| compound | space group | theory | result | observed |
|---|---|---|---|---|
| orthorhombic CuNb2O6 | - | r²SCAN+U | ρ_calc 5.63 g/cm3; decomposition energy (negative if stable) -3 meV per atom | CuNb2O6 (phase not stated): density = 5.6 g/cm³ |
| Sc5SbS4 | No. 71 | r2SCAN meta-GGA | ρ_calc 4.10 g/cm3; decomposition energy (negative if stable) 81 meV per atom; crystal binding energy relative to isolated atoms 5.30 eV per atom; total density of states (TDOS) at E_F 0.50 per eV per atom | - |
| YInO3 | No. 185 | r2SCAN meta-GGA | ρ_calc 5.97 g/cm3; decomposition energy (negative if stable) 4 meV per atom; crystal binding energy relative to isolated atoms 5.87 eV per atom | - |
| Ti4CoBi2 | No. 140 | r2SCAN meta-GGA | ρ_calc 8.18 g/cm3; decomposition energy (negative if stable) -31 meV per atom; crystal binding energy relative to isolated atoms 4.33 eV per atom; total density of states (TDOS) at E_F 0.53 per eV per atom | - |
| LiCu2TaSe4 | P-42m | r²SCAN+rVV10 | ρ_calc 5.42 g/cm3; decomposition energy (negative if stable) 20 meV per atom; crystal binding energy relative to isolated atoms 4.36 eV per atom | - |
| Y2ZrN3 | P-3m1 | r2SCAN meta-GGA | ρ_calc 6.33 g/cm3; decomposition energy (negative if stable) 6 meV per atom; total density of states (TDOS) at E_F 0.18 per eV per atom | - |
| Hf2NiAs | No. 11 | r2SCAN meta-GGA | ρ_calc 11.95 g/cm3; decomposition energy (negative if stable) -34 meV per atom; crystal binding energy relative to isolated atoms 5.92 eV per atom; total density of states (TDOS) at E_F 0.54 per eV per atom | - |
| MnGe | No. 194 | r2SCAN meta-GGA | ρ_calc 6.50 g/cm3; decomposition energy (negative if stable) 30 meV per atom; crystal binding energy relative to isolated atoms 3.68 eV per atom; total density of states (TDOS) at E_F 0.27 per eV per atom | - |
| orthorhombic Gd2Mo3O12 | - | r²SCAN+U | ρ_calc 4.53 g/cm3; decomposition energy (negative if stable) 11 meV per atom | Gd2Mo3O12 (phase not stated): density = 4.58 g/cm³ (single crystal) |
| Al2Si2O7 | No. 15 | r2SCAN meta-GGA | ρ_calc 3.19 g/cm3; decomposition energy (negative if stable) 8 meV per atom; crystal binding energy relative to isolated atoms 6.44 eV per atom | Al2Si2O7 (metakaolinite): density = 2.6 g/cm³ (298 K) |
| CuVP2S6 | No. 1 | r²SCAN+rVV10 | ρ_calc 3.07 g/cm3; decomposition energy (negative if stable) 18 meV per atom; crystal binding energy relative to isolated atoms 3.99 eV per atom | - |
| CrGeO4 | No. 109 | r²SCAN+U | ρ_calc 5.56 g/cm3; decomposition energy (negative if stable) 23 meV per atom; total density of states (TDOS) at E_F 0.04 per eV per atom | - |
| SrV4O9 | No. 85 | r²SCAN+U | ρ_calc 3.89 g/cm3; decomposition energy (negative if stable) 17 meV per atom | - |
| half-Heusler ScPdBi | - | SCAN | ρ_calc 9.00 g/cm3 | - |
| La2In | No. 187 | r2SCAN meta-GGA | ρ_calc 6.53 g/cm3; decomposition energy (negative if stable) 7 meV per atom; crystal binding energy relative to isolated atoms 3.91 eV per atom; total density of states (TDOS) at E_F 0.74 per eV per atom | - |
| GdMgNi4 | F-43m | r2SCAN meta-GGA | ρ_calc 8.19 g/cm3; decomposition energy (negative if stable) -38 meV per atom; crystal binding energy relative to isolated atoms 4.37 eV per atom; total density of states (TDOS) at E_F 0.51 per eV per atom | - |
| Fe13Ge2 | No. 2 | GGA-PBEsol | ρ_calc 8.63 g/cm3; decomposition energy (negative if stable) 29 meV per atom; total density of states (TDOS) at E_F 0.78 per eV per atom | - |
| shandite Ni3Sn2S2 | - | r2SCAN meta-GGA | ρ_calc 6.95 g/cm3; decomposition energy (negative if stable) 1 meV per atom; crystal binding energy relative to isolated atoms 4.16 eV per atom; total density of states (TDOS) at E_F 0.40 per eV per atom | density = 6.97 g/cm³ (rhombohedral, calculated from X-ray cell) |
| K2Hg3F8 | No. 12 | r2SCAN meta-GGA | ρ_calc 5.51 g/cm3; decomposition energy (negative if stable) 33 meV per atom; crystal binding energy relative to isolated atoms 2.79 eV per atom | - |
| Mg2Pd5 | No. 12 | r2SCAN meta-GGA | ρ_calc 8.97 g/cm3; decomposition energy (negative if stable) 24 meV per atom; crystal binding energy relative to isolated atoms 3.91 eV per atom; total density of states (TDOS) at E_F 0.36 per eV per atom | - |
| Mn2Ni | No. 62 | r2SCAN meta-GGA | ρ_calc 7.21 g/cm3; decomposition energy (negative if stable) 42 meV per atom; crystal binding energy relative to isolated atoms 3.86 eV per atom; total density of states (TDOS) at E_F 0.38 per eV per atom | - |
| MgAs2 | I4122 | r2SCAN meta-GGA | ρ_calc 3.99 g/cm3; decomposition energy (negative if stable) 45 meV per atom; crystal binding energy relative to isolated atoms 2.90 eV per atom | - |
| Ti4NbC4 | No. 87 | r2SCAN meta-GGA | ρ_calc 5.34 g/cm3; decomposition energy (negative if stable) 41 meV per atom; crystal binding energy relative to isolated atoms 7.06 eV per atom; total density of states (TDOS) at E_F 0.42 per eV per atom | - |
| Cu4MnSe4 | No. 215 | r2SCAN meta-GGA | ρ_calc 5.83 g/cm3; decomposition energy (negative if stable) 49 meV per atom; crystal binding energy relative to isolated atoms 3.53 eV per atom; total density of states (TDOS) at E_F 0.46 per eV per atom | - |